Computed values

r²SCAN gives InNbB2O6 (Pmn21) an energy separation between the two highest valence bands of 0.13 eV.